Computed values

HSE predicts that the F–As complex (F_{i}–As_{Si}) in Si (charge +1, spin 1/2, about Cs symmetry, nucleus: As with 4 Si at 2.39 to 2.42 Å, part of the defect, 2.4 Å from the atom with the most spin) (remark: this charge is never the stable one; probably depends on the cell's size; the isotropic part lacks core polarization; in a test radical the isotropic part was over 25% off the all-electron value) has an arsenic-75 hyperfine tensor eigenvalue with the smallest absolute value of 475 MHz, a ⁷⁵As hyperfine principal component A_2 (ordered by magnitude) of 476 MHz and a ⁷⁵As A-tensor principal value A_3 (ordered by increasing magnitude) of 500 MHz.

HSE predicts that As on Hf's site in monoclinic HfO2 (P21/c) (charge -2, spin 1/2, about C1 symmetry, nucleus: As with 2 O at 1.85 to 1.86 Å, part of the defect and with the most spin) (remark: this charge is never the stable one; the isotropic part lacks core polarization; in a test radical the isotropic part was over 25% off the all-electron value) has an arsenic-75 hyperfine tensor eigenvalue with the smallest absolute value of -420 MHz, a ⁷⁵As hyperfine principal component A_2 (ordered by magnitude) of -434 MHz and a ⁷⁵As A-tensor principal value A_3 (ordered by increasing magnitude) of 444 MHz.